Relaxed structures from a DFT study of Si on As's site at the As core of the Lomer edge dislocation in GaAs (F-43m)

They can include metastable forms and reference structures, such as a clean host or a free molecule. Learned potentials proposed many of the starting structures, and made any amorphous part.

The defect in the dipole's cell (As279Ga280Si, charge +1), relaxed in r2SCAN:
560
Lattice="19.9079 -20.1493 -2.0116 19.9108 20.1493 1.9971 0 0 16.0337" pbc="T T T"
Ga 19.941 -17.999 -0.007
As 22.041 -16.565 -0.013
As 18.066 -16.505 -0.01
Ga 24.44 -12.287 -0.013
Ga 20.45 -12.25 -0.012
Ga 16.554 -12.14 -0.009
Ga 12.636 -11.978 -0.003
As 26.517 -10.888 -0.012
As 18.54 -10.751 -0.011
As 22.462 -10.813 -0.013
As 10.618 -10.668 -0.004
As 14.643 -10.673 -0.01
Ga 8.62 -6.671 0
Ga 12.605 -6.672 -0.009
Ga 16.515 -6.562 -0.01
Ga 20.387 -6.476 -0.011
Ga 24.394 -6.467 -0.011
Ga 28.477 -6.38 -0.012
Ga 32.579 -6.382 -0.013
As 10.615 -5.365 -0.004
As 6.712 -5.224 -0.001
As 14.515 -5.224 -0.007
As 18.371 -5.035 -0.009
As 22.332 -5.025 -0.01
As 26.368 -4.972 -0.009
As 34.689 -4.983 -0.015
As 30.526 -4.859 -0.012
Ga 9.391 -1.244 -0.005
Ga 11.826 -1.247 -0.001
Ga 5.539 -0.824 -0.002
Ga 15.681 -0.824 -0.005
Ga 1.524 -0.74 0
Ga 19.702 -0.741 -0.007
Ga 23.745 -0.694 -0.006
Ga 37.301 -0.692 -0.011
Ga 27.847 -0.616 -0.006
Ga 33.199 -0.617 -0.006
As 19.544 -19.4 1.994
Ga 18.293 -15.092 1.993
Ga 22.261 -15.142 1.992
As 20.332 -13.67 1.992
As 24.351 -13.741 1.991
As 16.474 -13.514 1.995
Ga 18.547 -9.36 1.993
Ga 22.47 -9.368 1.992
Ga 26.51 -9.395 1.993
Ga 10.615 -9.327 1.999
Ga 14.64 -9.329 1.994
As 8.604 -8.012 2.004
As 12.63 -8.013 1.996
As 16.591 -7.929 1.995
As 20.485 -7.898 1.994
As 24.475 -7.928 1.993
As 28.516 -7.877 1.993
Ga 10.607 -4.034 2
Ga 6.828 -3.863 2.005
Ga 14.391 -3.864 1.996
Ga 18.173 -3.625 1.995
Ga 22.147 -3.594 1.994
Ga 26.243 -3.51 1.995
Ga 34.815 -3.524 1.987
Ga 30.547 -3.358 1.989
As 8.781 -2.52 1.997
As 12.44 -2.521 2.005
As 5.104 -2.215 2.002
As 16.119 -2.214 1.999
As 20.059 -2.145 1.997
As 24.07 -2.114 1.997
As 36.975 -2.113 1.993
As 28.236 -2.012 2.003
As 32.825 -2.036 1.994
Ga 8.182 1.904 1.998
Ga 13.038 1.903 2.003
Ga 4.05 2.097 2.001
Ga 17.176 2.094 2
Ga 21.196 2.147 1.998
Ga 25.141 2.21 2
Ga 35.907 2.215 2.007
Ga 28.81 2.682 2.022
As 10.614 3.099 2.001
As 6.24 3.461 1.997
As 14.988 3.455 2.004
As 19.098 3.579 2.002
As 23.074 3.64 2
As 26.783 3.936 1.997
As 34.264 3.94 1.982
As 30.552 4.274 1.988
Ga 8.604 7.715 2
Ga 12.631 7.714 2.001
Ga 16.702 7.858 2.002
Ga 20.693 7.895 2.002
Ga 24.59 8.01 1.999
Ga 28.51 8.173 1.997
As 10.617 9.238 2.001
As 14.626 9.259 2.001
As 18.681 9.329 2.002
As 22.603 9.395 2
As 26.503 9.477 1.999
Ga 24.624 13.586 1.999
Ga 16.754 13.675 1.997
Ga 20.754 13.672 2
As 18.809 15.123 1.999
As 22.769 15.112 1.998
Ga 32.266 2.632 2.076
Ga 19.941 -17.999 3.996
As 22.041 -16.565 3.995
As 18.066 -16.505 3.996
Ga 24.44 -12.287 3.996
Ga 20.45 -12.25 3.996
Ga 16.555 -12.14 3.997
Ga 12.636 -11.978 3.998
As 26.517 -10.887 3.997
As 18.54 -10.751 3.998
As 22.462 -10.813 3.996
As 10.618 -10.667 4.004
As 14.642 -10.673 3.998
Ga 8.619 -6.67 4.008
Ga 12.605 -6.672 3.999
Ga 16.515 -6.562 3.998
Ga 20.387 -6.476 3.998
Ga 24.395 -6.466 3.998
Ga 28.48 -6.375 3.997
Ga 32.578 -6.379 3.997
As 10.615 -5.365 4.004
As 6.712 -5.224 4.008
As 14.515 -5.224 4.001
As 18.371 -5.035 4
As 22.332 -5.025 3.999
As 26.368 -4.971 3.998
As 34.687 -4.977 3.996
As 30.528 -4.853 3.997
Ga 9.391 -1.245 4.003
Ga 11.826 -1.247 4.007
Ga 5.541 -0.824 4.006
Ga 15.679 -0.824 4.003
Ga 1.526 -0.738 4.007
Ga 19.697 -0.741 4.001
Ga 23.732 -0.694 4
Ga 37.294 -0.678 3.993
Ga 27.834 -0.579 3.998
Ga 33.108 -0.584 3.995
As 7.741 0.52 4.001
As 13.482 0.517 4.009
As 3.668 0.694 4.004
As 17.557 0.691 4.005
As 21.588 0.748 4.002
As 25.615 0.818 4.001
As 35.4 0.817 3.993
As 29.336 1.331 3.997
Si 31.749 1.337 3.997
Ga 10.616 4.63 4.005
Ga 6.406 4.906 4.003
Ga 14.823 4.902 4.007
Ga 18.879 5.003 4.006
Ga 22.851 5.054 4.004
Ga 26.683 5.308 4
Ga 34.375 5.295 3.995
Ga 30.529 5.563 3.997
As 8.584 6.208 4.004
As 12.649 6.206 4.005
As 16.79 6.402 4.007
As 20.811 6.472 4.006
As 24.667 6.635 4.002
As 28.524 6.84 3.999
As 32.536 6.838 3.995
Ga 10.619 10.745 4.004
Ga 14.636 10.752 4.005
Ga 18.675 10.776 4.006
Ga 22.595 10.788 4.004
Ga 26.502 10.821 4.003
As 16.67 12.216 4.004
As 20.657 12.248 4.004
As 24.551 12.218 4.003
As 12.629 12.27 4.005
Ga 22.962 16.524 4.002
Ga 18.99 16.558 4.003
As 21.078 18.004 4.001
Ga 32.265 2.631 5.918
As 19.541 -19.4 6.001
Ga 18.292 -15.094 5.998
Ga 22.26 -15.143 6
As 20.331 -13.671 6
As 24.35 -13.742 5.999
As 16.478 -13.51 6.005
Ga 18.547 -9.359 6.001
Ga 22.469 -9.368 6
Ga 26.51 -9.395 6.001
Ga 10.615 -9.326 6.006
Ga 14.639 -9.329 6.001
As 8.604 -8.011 6.012
As 12.63 -8.012 6.004
As 16.591 -7.929 6.003
As 20.485 -7.898 6.002
As 24.475 -7.928 6.001
As 28.516 -7.877 6.001
Ga 10.607 -4.034 6.008
Ga 6.828 -3.863 6.013
Ga 14.391 -3.864 6.004
Ga 18.173 -3.625 6.004
Ga 22.147 -3.594 6.004
Ga 26.243 -3.511 6.001
Ga 34.815 -3.524 6.005
Ga 30.546 -3.356 6.005
As 8.781 -2.52 6.005
As 12.439 -2.521 6.014
As 5.104 -2.215 6.009
As 16.119 -2.214 6.007
As 20.059 -2.145 6.005
As 24.07 -2.114 6.002
As 36.975 -2.113 5.995
As 28.236 -2.011 5.994
As 32.825 -2.035 5.997
Ga 8.182 1.904 6.007
Ga 13.038 1.903 6.011
Ga 4.05 2.097 6.009
Ga 17.176 2.094 6.009
Ga 21.196 2.147 6.007
Ga 25.14 2.21 6.001
Ga 35.907 2.215 5.977
Ga 28.811 2.682 5.972
As 10.614 3.099 6.009
As 6.24 3.46 6.006
As 14.988 3.455 6.013
As 19.098 3.579 6.011
As 23.074 3.64 6.008
As 26.784 3.936 6.002
As 34.263 3.94 6.007
As 30.552 4.274 6.005
Ga 8.604 7.715 6.008
Ga 12.631 7.714 6.009
Ga 16.702 7.859 6.011
Ga 20.693 7.895 6.01
Ga 24.59 8.01 6.006
Ga 28.51 8.173 6
As 10.617 9.238 6.009
As 14.626 9.259 6.009
As 18.681 9.33 6.01
As 22.603 9.396 6.009
As 26.503 9.477 6.006
Ga 24.624 13.586 6.008
Ga 16.751 13.678 6.008
Ga 20.754 13.673 6.008
As 18.809 15.123 6.006
As 22.768 15.112 6.006
Ga 19.94 -18.003 8.005
As 22.038 -16.566 8.004
As 18.065 -16.507 8.004
Ga 20.449 -12.25 8.005
Ga 24.44 -12.287 8.004
Ga 16.556 -12.136 8.006
Ga 12.636 -11.972 8.009
As 26.516 -10.888 8.005
As 22.462 -10.814 8.004
As 10.617 -10.664 8.012
As 14.643 -10.67 8.007
As 18.541 -10.749 8.007
Ga 8.619 -6.67 8.016
Ga 12.605 -6.671 8.008
Ga 16.515 -6.562 8.006
Ga 20.387 -6.476 8.006
Ga 24.394 -6.467 8.006
Ga 28.477 -6.379 8.007
Ga 32.579 -6.381 8.007
As 10.615 -5.365 8.013
As 6.712 -5.224 8.016
As 14.515 -5.224 8.01
As 18.371 -5.035 8.008
As 22.332 -5.025 8.007
As 26.368 -4.972 8.004
As 34.689 -4.983 8.007
As 30.526 -4.858 8.005
Ga 9.391 -1.244 8.011
Ga 11.826 -1.247 8.015
Ga 5.539 -0.824 8.014
Ga 15.681 -0.824 8.011
Ga 1.523 -0.74 8.014
Ga 19.703 -0.742 8.009
Ga 23.746 -0.695 8.006
Ga 37.301 -0.693 7.998
Ga 27.846 -0.614 8.003
Ga 33.201 -0.616 7.996
As 7.74 0.52 8.009
As 13.484 0.517 8.017
As 3.665 0.694 8.012
As 17.561 0.691 8.013
As 21.597 0.747 8.01
As 25.636 0.823 8.007
As 35.414 0.826 7.991
As 29.293 1.358 7.997
As 31.779 1.372 7.998
Ga 10.616 4.63 8.013
Ga 6.406 4.906 8.011
Ga 14.823 4.902 8.015
Ga 18.879 5.003 8.014
Ga 22.851 5.053 8.011
Ga 26.684 5.307 8.002
Ga 34.375 5.309 7.997
Ga 30.529 5.578 7.994
As 8.583 6.207 8.012
As 12.649 6.206 8.014
As 16.79 6.402 8.016
As 20.812 6.472 8.015
As 24.668 6.635 8.01
As 28.52 6.845 8.007
As 32.537 6.847 8.004
Ga 10.619 10.745 8.013
Ga 14.636 10.752 8.014
Ga 18.675 10.776 8.014
Ga 22.595 10.789 8.013
Ga 26.502 10.821 8.01
As 16.67 12.216 8.013
As 20.657 12.248 8.012
As 24.551 12.218 8.011
As 12.629 12.27 8.013
Ga 22.962 16.524 8.01
Ga 18.99 16.557 8.01
As 21.078 18.004 8.007
As 19.541 -19.4 10.011
Ga 18.29 -15.096 10.01
Ga 22.259 -15.144 10.009
As 20.329 -13.672 10.008
As 24.349 -13.743 10.007
As 16.478 -13.51 10.011
Ga 18.548 -9.358 10.01
Ga 22.469 -9.368 10.009
Ga 26.509 -9.397 10.01
Ga 10.615 -9.324 10.016
Ga 14.64 -9.326 10.011
As 8.603 -8.011 10.021
As 12.629 -8.012 10.013
As 16.591 -7.928 10.011
As 20.485 -7.897 10.011
As 24.475 -7.929 10.009
As 28.515 -7.88 10.01
Ga 10.607 -4.034 10.017
Ga 6.828 -3.863 10.022
Ga 14.392 -3.864 10.013
Ga 18.174 -3.625 10.012
Ga 22.148 -3.594 10.011
Ga 26.239 -3.517 10.01
Ga 34.818 -3.521 10.008
Ga 30.534 -3.363 10.01
As 8.781 -2.52 10.014
As 12.44 -2.521 10.022
As 5.104 -2.215 10.018
As 16.12 -2.214 10.016
As 20.06 -2.145 10.014
As 24.072 -2.113 10.011
As 36.978 -2.113 10.005
As 28.236 -2.019 10.01
As 32.822 -2.021 10.007
Ga 8.181 1.904 10.015
Ga 13.039 1.902 10.02
Ga 4.048 2.096 10.017
Ga 17.177 2.093 10.017
Ga 21.198 2.145 10.015
Ga 25.141 2.207 10.011
Ga 35.912 2.206 9.997
Ga 28.799 2.686 10.001
Ga 32.259 2.683 10.006
As 10.614 3.099 10.017
As 6.239 3.46 10.014
As 14.989 3.454 10.021
As 19.1 3.578 10.019
As 23.076 3.639 10.016
As 26.776 3.941 10.011
As 34.279 3.943 10.007
As 30.529 4.289 10.007
Ga 8.603 7.715 10.017
Ga 12.631 7.714 10.018
Ga 16.702 7.858 10.019
Ga 20.694 7.895 10.018
Ga 24.59 8.01 10.014
Ga 28.509 8.176 10.01
As 10.617 9.237 10.017
As 14.627 9.258 10.018
As 18.681 9.329 10.019
As 22.603 9.396 10.017
As 26.502 9.479 10.015
Ga 24.624 13.587 10.016
Ga 16.754 13.675 10.02
Ga 20.754 13.672 10.016
As 18.809 15.123 10.014
As 22.768 15.112 10.014
Ga 19.94 -18.002 12.017
As 22.039 -16.566 12.013
As 18.065 -16.507 12.016
Ga 20.449 -12.25 12.013
Ga 24.439 -12.288 12.012
Ga 16.556 -12.137 12.016
Ga 12.636 -11.972 12.019
As 26.516 -10.889 12.013
As 22.462 -10.814 12.012
As 10.617 -10.665 12.02
As 14.643 -10.67 12.015
As 18.541 -10.749 12.014
Ga 8.619 -6.67 12.025
Ga 12.605 -6.671 12.017
Ga 16.515 -6.562 12.016
Ga 20.387 -6.475 12.015
Ga 24.393 -6.468 12.014
Ga 28.476 -6.381 12.014
Ga 32.579 -6.383 12.014
As 10.615 -5.365 12.021
As 6.712 -5.224 12.025
As 14.515 -5.223 12.019
As 18.371 -5.035 12.017
As 22.332 -5.024 12.016
As 26.367 -4.973 12.015
As 34.687 -4.977 12.013
As 30.527 -4.859 12.013
Ga 9.391 -1.244 12.02
Ga 11.826 -1.246 12.024
Ga 5.539 -0.824 12.023
Ga 15.682 -0.824 12.02
Ga 1.524 -0.741 12.024
Ga 19.703 -0.742 12.018
Ga 23.745 -0.696 12.017
Ga 37.305 -0.696 12.01
Ga 27.838 -0.617 12.015
Ga 33.22 -0.619 12.012
As 7.74 0.52 12.018
As 13.484 0.517 12.025
As 3.665 0.694 12.021
As 17.562 0.691 12.021
As 21.597 0.747 12.019
As 25.635 0.823 12.018
As 35.418 0.826 12.01
As 29.285 1.357 12.014
As 31.77 1.355 12.014
Ga 10.615 4.629 12.021
Ga 6.405 4.905 12.019
Ga 14.824 4.901 12.024
Ga 18.88 5.002 12.022
Ga 22.853 5.052 12.021
Ga 26.683 5.31 12.016
Ga 34.375 5.31 12.011
Ga 30.529 5.581 12.014
As 8.583 6.207 12.021
As 12.649 6.205 12.022
As 16.791 6.401 12.024
As 20.813 6.471 12.023
As 24.667 6.636 12.019
As 28.52 6.847 12.016
As 32.537 6.847 12.011
Ga 10.618 10.743 12.022
Ga 14.636 10.75 12.022
Ga 18.676 10.775 12.023
Ga 22.595 10.788 12.021
Ga 26.501 10.823 12.019
As 16.671 12.213 12.023
As 20.657 12.247 12.02
As 24.55 12.219 12.02
As 12.629 12.268 12.022
Ga 22.962 16.524 12.019
Ga 18.993 16.555 12.018
As 21.078 18.003 12.016
As 19.541 -19.4 14.022
Ga 18.291 -15.094 14.021
Ga 22.26 -15.143 14.018
As 20.331 -13.671 14.017
As 24.35 -13.742 14.016
As 16.478 -13.51 14.018
Ga 18.547 -9.359 14.019
Ga 22.469 -9.368 14.017
Ga 26.509 -9.397 14.017
Ga 10.615 -9.326 14.026
Ga 14.639 -9.329 14.02
As 8.604 -8.012 14.029
As 12.629 -8.012 14.021
As 16.591 -7.929 14.02
As 20.485 -7.898 14.019
As 24.475 -7.929 14.018
As 28.515 -7.88 14.018
Ga 10.607 -4.034 14.025
Ga 6.828 -3.863 14.03
Ga 14.392 -3.864 14.021
Ga 18.174 -3.625 14.021
Ga 22.148 -3.594 14.02
Ga 26.239 -3.517 14.02
Ga 34.818 -3.521 14.018
Ga 30.534 -3.365 14.017
As 8.781 -2.52 14.022
As 12.44 -2.521 14.031
As 5.104 -2.215 14.027
As 16.12 -2.214 14.025
As 20.06 -2.145 14.023
As 24.072 -2.113 14.022
As 36.978 -2.113 14.017
As 28.236 -2.02 14.02
As 32.821 -2.021 14.017
Ga 8.181 1.904 14.023
Ga 13.039 1.902 14.028
Ga 4.048 2.096 14.026
Ga 17.177 2.093 14.025
Ga 21.198 2.146 14.024
Ga 25.141 2.206 14.026
Ga 35.912 2.206 14.022
Ga 28.799 2.687 14.026
Ga 32.26 2.683 14.021
As 10.614 3.099 14.026
As 6.239 3.46 14.023
As 14.989 3.454 14.029
As 19.1 3.579 14.027
As 23.076 3.639 14.026
As 26.776 3.941 14.021
As 34.28 3.943 14.015
As 30.53 4.289 14.02
Ga 8.603 7.714 14.025
Ga 12.631 7.713 14.026
Ga 16.702 7.857 14.027
Ga 20.695 7.894 14.027
Ga 24.59 8.01 14.025
Ga 28.509 8.177 14.021
As 10.617 9.236 14.026
As 14.627 9.257 14.026
As 18.682 9.327 14.027
As 22.603 9.395 14.025
As 26.502 9.479 14.023
Ga 24.624 13.587 14.025
Ga 16.753 13.677 14.025
Ga 20.754 13.672 14.025
As 18.81 15.123 14.023
As 22.768 15.112 14.023
As 7.74 0.52 16.027
As 13.483 0.517 16.034
As 3.666 0.694 16.03
As 17.561 0.691 16.03
As 21.596 0.748 16.028
As 25.636 0.822 16.029
As 35.413 0.826 16.027
As 29.293 1.358 16.031
As 31.78 1.373 16.03
Ga 10.615 4.629 16.03
Ga 6.406 4.905 16.028
Ga 14.823 4.902 16.032
Ga 18.879 5.003 16.031
Ga 22.851 5.053 16.03
Ga 26.684 5.307 16.03
Ga 34.375 5.309 16.025
Ga 30.529 5.579 16.033
As 8.583 6.207 16.029
As 12.649 6.206 16.031
As 16.79 6.401 16.032
As 20.812 6.472 16.031
As 24.668 6.635 16.028
As 28.52 6.845 16.024
As 32.537 6.847 16.018
Ga 10.618 10.743 16.029
Ga 14.636 10.75 16.03
Ga 18.676 10.775 16.03
Ga 22.595 10.788 16.03
Ga 26.502 10.821 16.029
As 16.671 12.213 16.028
As 20.657 12.247 16.029
As 24.551 12.218 16.029
As 12.629 12.267 16.029
Ga 22.962 16.524 16.027
Ga 18.993 16.555 16.028
As 21.078 18.004 16.026
